Computed values

RhAl in Pm-3m, Nb migration by the vacancy mechanism, on Rh's site, paired with a vacancy of Rh by DFT (r2SCAN) (remark: not checked against measurements) => binding energy of the solute–vacancy pair (positive values mean binding) 0.13 eV
AlMo3 in Pm-3n, vacancy-assisted bismuth migration, on Mo's site, paired with a vacancy of Mo by DFT (r2SCAN) (remark: not checked against measurements) => binding energy of the solute–vacancy pair (positive values mean binding) 2.34 eV